| compound | space group | theory | result |
|---|---|---|---|
| trigonal Hf2Zr3N4 | P-3m1, trigonal | r²SCAN | states at the Fermi level per eV per atom of its element (Hf 5d) 0.30; states at the Fermi level per eV per atom of its element (Zr 4d) 0.86; states at the Fermi level per eV per atom of its element (N 2p) 0.11 |
| rhombohedral ScMgPd4Sn2 | R-3m, rhombohedral | r²SCAN | states at the Fermi level per eV per atom of its element (Sc 3d) 0.68; states at the Fermi level per eV per atom of its element (Pd 4d) 0.23; states at the Fermi level per eV per atom of its element (Sn 5s) 0.057; states at the Fermi level per eV per atom of its element (Sn 5p) 0.58 |
| hexagonal UOs2 | P6_3/mmc, hexagonal | r²SCAN | states at the Fermi level per eV per atom of its element (U 6d) 0.38; states at the Fermi level per eV per atom of its element (U 5f) 1.39; states at the Fermi level per eV per atom of its element (Os 5d) 0.70 |
| orthorhombic Th2PuP3 | Immm, orthorhombic | r²SCAN | states at the Fermi level per eV per atom of its element (Th 6d) 0.29; states at the Fermi level per eV per atom of its element (Th 5f) 0.18; states at the Fermi level per eV per atom of its element (Pu 6d) 0.25; states at the Fermi level per eV per atom of its element (Pu 5f) 1.52; states at the Fermi level per eV per atom of its element (P 3p) 0.072 |